DFT results

* ZnNi2V2O8 in #64: PBEsol+U magnetic moment 0.3 μB per atom
* ordered Ta1.5Nb0.5Rh2In in #38: r²SCAN+rVV10 (remark: doubtful: it includes the strain energy of another functional's geometry) formation energy -0.4 eV per atom
* SrLaAuS3 in Cmcm, on the lattice of SrYAuS3: HSE06 lowest optical phonon at the zone centre (negative if imaginary) 41.72 cm⁻¹
* SnGe6C in Pm: r²SCAN+SOC volume 21 Å³ per atom
* LiCuAl2SeTe3 in #1: r2SCAN formation energy -0.7 eV per atom
* Y3Cu2 in #65: LDA (remark: doubtful: it includes the strain energy of another functional's geometry) formation energy -0.1 eV per atom
* MgMn2Se2Te in #44: r²SCAN+rVV10 (remark: not the ground state) formation energy -0.9 eV per atom
* ordered Ta0.5Nb0.5W0.5Mo1.5 in #6: PBEsol (remark: doubtful: it relaxed to a cell whose proportions differ from the given one's by over 8%) density of states within about 0.2 eV of the Fermi level 0.499 states/eV per atom, shear modulus (Hill average) 112.0 GPa, Young's modulus (Hill average) 293.8 GPa, Drude plasma energy (mean over directions) 7.689 eV, resistivity times mean free path, ρλ (mean over directions) 7.367 10⁻¹⁶ Ω m², Poisson's ratio (Hill average) 0.311